DFT results

At the HSE06 + SOC level, valence-band holes in cubic perovskite SrTiO₃ shows a Seebeck coefficient at 300 K and a carrier concentration of 1e+18 cm⁻³ of 708 μV/K, a Seebeck coefficient at 300 K and a carrier concentration of 1e+19 cm⁻³ of 510 μV/K, a Seebeck coefficient at 300 K and a carrier concentration of 1e+20 cm⁻³ of 316 μV/K and a Seebeck coefficient at 300 K and a carrier concentration of 1e+21 cm⁻³ of 142 μV/K.
According to r²SCAN + SOC, free carriers (electrons) in BeGeAsP (No. 24) (remark: The undoped crystal's own electrons and holes change the coefficient by 10 μV/K or more up to 10¹⁸ per cm³ at 900 K, and the second set's often at heavier doping and lower temperature too. Those values hang on the gap, and on giving electrons and holes the same relaxation time. r2SCAN usually makes a gap too narrow. HSE06 gives these bands a gap of 1.32 eV) has a Seebeck coefficient at 300 K and a carrier concentration of 1e+18 cm⁻³ of -424 μV/K, a Seebeck coefficient at 300 K and a carrier concentration of 1e+19 cm⁻³ of -236 μV/K, a Seebeck coefficient at 300 K and a carrier concentration of 1e+20 cm⁻³ of -94 μV/K and a Seebeck coefficient at 300 K and a carrier concentration of 1e+21 cm⁻³ of -36 μV/K.
According to HSE06 + SOC, free carriers (electrons) in Nb₂Se₉ (No. 2) has a Seebeck coefficient at 300 K and a carrier concentration of 1e+18 cm⁻³ of -611 μV/K, a Seebeck coefficient at 300 K and a carrier concentration of 1e+19 cm⁻³ of -414 μV/K, a Seebeck coefficient at 300 K and a carrier concentration of 1e+20 cm⁻³ of -223 μV/K and a Seebeck coefficient at 300 K and a carrier concentration of 1e+21 cm⁻³ of -72 μV/K.
According to HSE06 + SOC, free carriers (electrons) in RbPO₂F₂ (No. 62) has a Seebeck coefficient at 300 K and a carrier concentration of 1e+18 cm⁻³ of -412 μV/K, a Seebeck coefficient at 300 K and a carrier concentration of 1e+19 cm⁻³ of -220 μV/K and a Seebeck coefficient at 300 K and a carrier concentration of 1e+20 cm⁻³ of -72 μV/K.